| compound | case | method | length of lattice vector c [Å] | crystal density [g cm⁻³] | nearest-neighbor distance averaged over all atoms [Å] | shortest C–X distance (X in the first shell) [Å] | distance from carbon to the furthest atom in its first coordination sphere [Å] | average strain perpendicular to the loading direction [%] | observed |
|---|---|---|---|---|---|---|---|---|---|
| 33R-SiC | +0.5% uniaxial deformation along [11̄00] | DFT-PBE | 83.50 | 3.160 | 1.897 | 1.896 | 1.904 | -0.070 | unstrained SiC (33R, R3m): a = 3.073, c = 82.94 Å; unstrained SiC (phase not stated): density = 3.2 g/cm³ (fiber) |